Calculated properties

With HSE06 ΔSCF, we obtain for a Ga atom (bonded to 4 O at 1.78 to 1.96 Å; bonded to the added O; 5.4 Å into the amorphous InGaZnO4 from the interface) at interstitial O (charge +1; spin moment 1 μB; 5.5 Å into the amorphous InGaZnO4 from the interface) in a stack of a-Al2O3 on a-InGaZnO4 (remark: atoms' shifts narrowly missed their lab check; one small model of the interface; the mean of any spin-split line; includes a wider rearrangement of the stack) a Ga 2p core-level shift with respect to the mean binding energy in the interior of a-InGaZnO4 without the defect of 0.52 eV.
With LAK ΔSCF on r²SCAN geometries, we obtain for a Ga atom (neighbours O at 1.84, 1.86 and 1.89 Å; H at 1.52 Å; nearest metal In at 3.05 Å; 1.52 Å from the defect) at an O vacancy with one H 2.2 Å away (charge -1; as H on metal; the missing O was bonded to 2 In and 2 Ga; the metals nearest to the vacant site are In at 1.5 Å, Zn at 1.7 Å, In at 2.3 Å, Ga at 2.8 Å and Ga at 3.7 Å) in amorphous In-Ga-Zn-O (In:Ga:Zn = 4:2:3) (remark: not checked against measurements; a learned potential made the glass; metals trap two of the electrons, and in HSE06 such forms are almost never as stable as charge +1; without the cell's charged background, about 0.2 eV higher per unit of positive charge) a Ga 2p XPS binding energy shift vs. the mean over Ga atoms in the defect-free film of -0.07 eV.